Crystal & Space group & Case & Functional & Remark & ΔE$_{sub}$ [eV] \\
\hline
hexagonal Al$_{3}$PdNb$_{2}$ & P6$_{3}$/mmc & Hf replacing Nb, 1 in 12 & LDA & doubtful: it includes the strain energy of another functional's geometry & -0.2 \\